| formula | symmetry | case | functional | remark | surface energy per unit area [J/m2] |
|---|---|---|---|---|---|
| LaIrIn2 | Cmcm | (001) surface, 8.1 Å film | r2SCAN+SOC | doubtful: it includes the strain energy of another functional's geometry | 1.14 |
| AuIn2 | Fm-3m | (311) surface, 11.8 Å film | DFT (LDA) | doubtful: it includes the strain energy of another functional's geometry | 0.98 |
| ZrNbW2N4 | P-6m2 | (11-20) surface, 5.9 Å film | DFT-PBEsol | - | 2.16 |
| Ga5Al7 | No. 12 | (100) face, 13.1 Å thick | vdW-DF-cx | doubtful: it includes the strain energy of another functional's geometry | 0.84 |
| Ni2AuSn4 | No. 166 | (10-11) face, 10.9 Å thick | SG4 | doubtful: it includes the strain energy of another functional's geometry | 0.93 |
| ordered Ga0.5Al0.5Bi | No. 160 | (11-20) face, 4.5 Å thick | hybrid DFT (HSE06) | doubtful: it includes the strain energy of another functional's geometry | 0.33 |
| YScCu2Ga2 | P-3m1 | (11-20) surface, 6.4 Å film | r2SCAN+D3(BJ)-ATM | doubtful: it includes the strain energy of another functional's geometry | 1.88 |
| La5YAs6 | No. 12 | (010) face, 19.3 Å thick | PET-OMAD-S (machine-learned potential) | - | 0.89 |
| HfZr4CN4 | No. 44 | (010) face, 4.6 Å thick | DFT-PBEsol | - | 1.74 |
| BaSrZnP2 | No. 36 | (100) face, 8.5 Å thick | DFT-PBEsol | - | 0.86 |
| Ti3V | No. 63 | (010) face, 8.4 Å thick | DFT (r2SCAN) | - | 1.94 |
| La3Pt2Ge4 | No. 12 | (010) face, 6.5 Å thick | DFT-PBEsol | - | 1.28 |